First-principles data

Sr₂MgTeO₆ [C2/m] by r2SCAN+rVV10 -> magnetization M 0.00 Bohr magnetons per atom
LuNi₄As₂ [P4₂/mnm], (211) surface plane, no spin by r²SCAN -> E_surf 1.46 J/m^2
strontium aluminate [C2] by r²SCAN -> ρ_calc 3.54 g/cc, ΔE vs. competing phases 15 meV atom⁻¹, cohesive energy Ec 6.21 eV atom⁻¹
Ti₄SiC₂ [Cmcm] by anisotropic Eliashberg theory in r2SCAN -> superconducting transition temperature from anisotropic Eliashberg theory with the r2SCAN functional 0.0 K
Cs₂Ag₂ZrTe₄ [C222] by HSE06+D3 -> magnetization M 0.00 Bohr magnetons per atom
Sr₄LaO(BO₃)₃ [Cm] by derived from the RPA on formation and cohesion (on r2SCAN's orbitals) -> random-phase approximation (RPA) formation energy E_f normalized per O atom -5.74 eV
Fe7SnN2 [P4/mmm] by PBEsol+DMFT at 600 K with a fixed double counting, paramagnetic -> calculated paramagnetic-phase band gap from dynamical mean-field theory 0.0 eV, maximum DMFT instantaneous local moment √⟨m_z²⟩ 2.92 Bohr magnetons, max. long-lived local moment mz (DMFT, PM phase) 2.75 Bohr magnetons
Y₃C₂ [C2/m], (131) surface plane by r²SCAN -> WF 3.08 eV
Li₂ZnGeS₄ [I4̄2m] by r²SCAN -> modulus of rigidity (G) 23 GPa, E 60 GPa
KNb₄O₅F [P4/mmm] by r²SCAN -> magnetization M 0.00 Bohr magnetons per atom
NbRh [P4/mmm], (101) surface plane by r²SCAN -> WF 4.53 eV
chalcopyrite MgSnAs₂, (110) surface plane by r²SCAN -> valence band maximum below the vacuum level 5.42 eV
calcium carbide-III by the RPA on formation and cohesion (on r2SCAN's orbitals) -> RPA energy of formation ΔEf -0.23 eV atom⁻¹, RPA cohesive energy 5.49 eV atom⁻¹; vs observed: CaC2 (C11, I4/mmm): formation enthalpy -59.8 kJ/mol (298 K)
SmRhSn [P-62m], (10-10) surface by r²SCAN -> WF 3.28 eV
PdTe₅ [P2/m] by r²SCAN -> magnetization M 0.00 Bohr magnetons per atom
ZnRuO4 [P2/c] by r2SCAN+DMFT at 600 K -> magnetic-ion contribution to the states at the poorer edge of that gap 0.00 %
hexagonal Mg₂Ni [P6₂22], (101̄5) surface plane, no spin by r²SCAN -> E_surf 1.22 J/m^2
Ti₂Cu [I4/mmm] by r²SCAN -> modulus of rigidity (G) 60 GPa, E 158 GPa
TiVTc₂ [Fm3̄m] by r²SCAN -> volume per atom 14.1 Å^3/atom
α-beryllium hydride [Ibam] by r2SCAN+rVV10 -> ρ_calc 0.80 g/cc, cohesive energy Ec 2.95 eV atom⁻¹; vs observed: BeH2 (amorphous): density 0.65 g/cm³ (298 K)
sillenite Bi₁₂ZrO₂₀, (110) surface plane by r²SCAN -> E_surf 0.55 J/m^2
AgIn₃Sb₂Te₂ [P4̄m2], start: HSE06 by G0W0@HSE06 with spin-orbit coupling -> classification margin from one-shot GW 0.36 eV, signed inversion gap at the G0W0 level (negative when bands are inverted) 0.36 eV
In₂Cr₃O₈ [C2] by HSE06 -> calculated min. direct gap 1.84 eV, ρ_calc 5.92 g/cc, ΔE vs. competing phases 27 meV atom⁻¹
BaYAgTe₃ [Cmcm] by r2SCAN+rVV10 -> formation energy from the elements -1.49 eV atom⁻¹